Simulation summary

- WCl5 on CH3-passivated amorphous SiO2 with 4.1 Si-bound CH3 groups per square nanometre, coverage 0.69 per nm², intact: r2SCAN+rVV10 (remark: not checked against measurements; one small patch, and a learned potential made the glass) E_ads (negative for stable adsorption) -0.58 eV
- Cl2 adsorbed on Ru(0001)-(2×2)-O with 0.25 ML O in hcp hollows, coverage 0.99 per nm², intact: r2SCAN+rVV10 (remark: not checked against measurements; a lower site may have been missed; at best metastable, as a reacted form is lower in r2SCAN+rVV10) E_ads (negative for stable adsorption) -0.26 eV